DFT results

K₆MnO₄ (#186); PBEsol; heat of formation: -1.19 eV per atom
Zn₂SSe (#156); r2SCAN; cell parameter a: 3.906 Å; lattice constant c: 25.57 Å; mass per unit volume: 4.755 g/cc; ⟨d_NN⟩: 2.371 Å; shortest interatomic distance involving Zn: 2.329 Å